First-principles data

ScSiSe3 (space group #148), vacant selenium site by r2SCAN+rVV10 with HSE06 band edges → (2+/+) defect level above the top of the valence band 0.91 eV, (2+/+) defect level below the bottom of the conduction band 1.13 eV, (+/0) defect level above the top of the valence band 0.91 eV, (+/0) defect level below the bottom of the conduction band 1.13 eV
K2LiAlH6 (potassium lithium aluminum hydride) (space group #166), lithium-on-potassium antisite, site 6c at 0 0 0.29 by HSE06 hybrid DFT → (2+/0) defect level above the top of the valence band 1.22 eV, (2+/0) defect level below the bottom of the conduction band 2.46 eV
Sr3TeS2 (space group #71), sulfur interstitial by HSE06 hybrid DFT → (0/2−) defect level above the top of the valence band 2.31 eV, (0/2−) defect level below the bottom of the conduction band 0.33 eV
Cs5Nb2S4Cl9 (space group #71), vacant cesium site, site 2a at 0 0 0 by HSE06 hybrid DFT (remark: further charges may be stable) → (0/−) defect level above the top of the valence band 0.61 eV, (0/−) defect level below the bottom of the conduction band 2.07 eV
BaGa(BO3)F2 (space group #176), interstitial hydrogen atom by HSE06 hybrid DFT → (+/−) defect level above the top of the valence band 4.83 eV, (+/−) defect level below the bottom of the conduction band 2.38 eV
ZnTe (space group F-43m), interstitial Zn by DD-RSH-CAM → (2+/+) defect level above the top of the valence band 1.40 eV, (2+/+) defect level below the bottom of the conduction band 1.40 eV, (+/0) defect level above the top of the valence band 1.65 eV, (+/0) defect level below the bottom of the conduction band 1.15 eV
SrAl2S4 (strontium aluminum sulfide) (space group #70), europium on the strontium site, site 8a at 0.12 0.12 0.12 by HSE06 hybrid DFT → (+/0) defect level above the top of the valence band 0.77 eV, (+/0) defect level below the bottom of the conduction band 4.04 eV
Cs(NH3)NH2 (space group #62), barium on the cesium site by HSE06 hybrid DFT (remark: further charges may be stable) → (+/0) defect level above the top of the valence band 3.81 eV, (+/0) defect level below the bottom of the conduction band 0.12 eV
hexagonal Li3P, magnesium on the lithium site, site 4f at 1/3 2/3 0.58 by HSE06 hybrid DFT → (+/0) defect level above the top of the valence band 1.27 eV, (+/0) defect level below the bottom of the conduction band 0.04 eV
w-AlN, carbon on the nitrogen site next to titanium on the aluminum site by r2SCAN meta-GGA → (+/0) defect level above the top of the valence band 0.24 eV, (0/−) defect level above the top of the valence band 4.34 eV
cubic Y2O3 (space group Ia-3), Si on Y's site next to interstitial O by PBE0 → (+/−) defect level above the top of the valence band 2.18 eV, (−/3−) defect level above the top of the valence band 5.66 eV
GaAlTe3 (space group Cc), Mg on Al's site by r2SCAN+rVV10 with HSE06 band edges → (0/−) defect level above the top of the valence band 0.04 eV, (0/−) defect level below the bottom of the conduction band 1.36 eV